CrTa2 [I4/mmm, No. 139] / r²SCAN+rVV10 / calculated band gap 0.00 eV
In4PbBaO8 [Pm, No. 6] / DD-PBE0 / calculated band gap 4.00 eV
Rb2KAg3Sb2 [R-3m] / HSE06 / calculated band gap 1.85 eV
Al3Cu10Ni [P3m1, No. 156], at 4 GPa / vdW-DF3-opt1 / calculated band gap 0.00 eV
PbSnLa4O10 [P2/m, No. 10], +4.5% uniaxial strain along [010], other dimensions held / LDA / calculated band gap 1.11 eV
BeZnSi2As4 [C2] / HSE06 / calculated band gap 1.71 eV
ordered Ta0.125Nb0.875 [I4/mmm, No. 139] / HSE06 / calculated band gap 0.00 eV
Kr [Fm-3m, No. 225], at 6 GPa / LDA+SOC / calculated band gap 6.84 eV; vs experiment: Kr (solid, Fm-3m) at ambient pressure: band gap 11.6 eV (single crystal)